formula	system	functional	H-F internuclear distance for the bond formed in going from reactants to products [angstrom]	Mayer bond order (MBO) of the H–F bond created during the reaction
the reactant complex of the gas-phase protolysis RuOF4 + HN(CH3)2 → RuO(N(CH3)2)F3 + HF	singlet	ωB97X-D3(BJ)	2.05	0.02